| Compound | Symmetry | Case | Method | Remark | Result |
|---|---|---|---|---|---|
| Nb<sub>2</sub>CaKO<sub>6</sub> | Cmmm, No. 65 | under +1.5% shear between [010] and [001] | BEEF-vdW | - | density of states within about 0.2 eV of the Fermi level 0.189 states/eV per atom |
| CTe2 | P42/mnm | at 1.5 GPa | HSE06+D3(BJ) | - | computed smallest direct gap 1.712 eV; hole mass (harmonic mean over directions) 0.341 m_e |
| YTiH6 | Fm-3m | - | r²SCAN | - | density 1.997 g/cm³; mean distance to the nearest neighbour 1.844 Å; lattice constant a 7.802 Å; mean distance from the H site to its 2 nearest neighbours 1.951 Å |
| YLaRb<sub>2</sub>Te<sub>4</sub> | P2/m, No. 10 | - | HSEsol | - | computed smallest direct gap 2.073 eV; hole mass (harmonic mean over directions) 0.396 m_e |
| indium gallium zinc oxide | R3m, No. 160 | - | MACE-MPA-0 (machine-learned potential) | - | volume 12.2 Å³/atom |
| Ni<sub>4</sub>PdAuFe<sub>2</sub> | P4/mmm, No. 123 | - | r²SCAN | - | density of states within about 0.2 eV of the Fermi level 0.640 states/eV per atom; spin polarisation near the Fermi level -60.17 %; largest spin moment on one atom 3.375 μB; orbital moment of the most magnetic element 0.059 μB |
| ordered In<sub>0.5</sub>Al<sub>0.5</sub>S | I-42d, No. 122 | - | LDA | doubtful: it relaxed to a cell whose proportions differ from the given one's by over 8% | mean electron mass 0.32 m_e |
| ordered Ba<sub>0.25</sub>Ca<sub>0.75</sub>S | P4/mmm, No. 123 | - | HSE | - | computed band gap 3.10 eV |